Computed values

RPBE+D3(BJ) run on Sn3MgO4, sheet, in-plane εxx = εyy = +1.5% finished: calculated smallest direct gap = 2.728 eV